Q: What does LDA (VWN) give for a (111) slab of Cu (copper) (space group Fm-3m, #225) (thickness t = 10.3 Å)?
A: The density of electronic states g(E) within roughly 0.2 eV on either side of the Fermi level is 0.313 states/eV per atom.

Q: What does GGA-PBEsol give for the (110) surface of PdNiSi2 (space group Pmc21) (8.8 Å film)?
A: The density of electronic states g(E) within roughly 0.2 eV on either side of the Fermi level is 0.382 states/eV per atom.

Q: What does GGA-PBEsol give for the MoGe (001) surface (space group P2_13, #198) (thickness t = 9.9 Å)?
A: The density of electronic states g(E) within roughly 0.2 eV on either side of the Fermi level is 0.704 states/eV per atom.

Task: estimate the GGA-PBEsol result for Se (selenium) (space group Pbam, #55).
Answer: density of electronic states g(E) within roughly 0.2 eV on either side of the Fermi level 0.497 states/eV per atom

Q: What does revPBE give for the Cd3Au (111) surface (space group Pm-3m, #221) (thickness t = 7.4 Å) (remark: doubtful)?
A: The density of electronic states g(E) within roughly 0.2 eV on either side of the Fermi level is 0.302 states/eV per atom.

Task: estimate the GGA-PBEsol result for a (10-10) film of CuAl (~7 Å thick ({211} of the parent cubic lattice)).
Answer: density of electronic states g(E) within roughly 0.2 eV on either side of the Fermi level 0.286 states/eV per atom

Task: estimate the GGA-PBEsol result for the (100) surface of epsilon-Cu3Sn (space group Pmmn) (8.5 Å film).
Answer: density of electronic states g(E) within roughly 0.2 eV on either side of the Fermi level 0.270 states/eV per atom

Q: What does GGA-PBEsol give for the (0001) surface of ScZn3 (space group P63/mmc) (8.6 Å film)?
A: The density of electronic states g(E) within roughly 0.2 eV on either side of the Fermi level is 0.413 states/eV per atom.

Task: estimate the GGA-PBE result for the Ti5HfN6 (100) surface (space group C2/m, #12) (thickness t = 9.0 Å).
Answer: density of electronic states g(E) within roughly 0.2 eV on either side of the Fermi level 0.339 states/eV per atom

Task: estimate the rev-vdW-DF2 result for the ordered W0.5Mo0.5 (100) surface (space group Cmmm, #65) (thickness t = 9.5 Å).
Answer: density of electronic states g(E) within roughly 0.2 eV on either side of the Fermi level 1.028 states/eV per atom

Task: estimate the DFT-LDA result for the SnRh (001) surface (space group P2_13, #198) (thickness t = 7.6 Å).
Answer: density of electronic states g(E) within roughly 0.2 eV on either side of the Fermi level 0.594 states/eV per atom

Task: estimate the GGA-PBEsol result for a (11-20) film of CoPdNi (about 8 Å thick).
Answer: density of electronic states g(E) within roughly 0.2 eV on either side of the Fermi level 1.198 states/eV per atom, spin polarisation of the electronic states near the Fermi level -72.30 % and maximum local spin moment 1.999 Bohr magnetons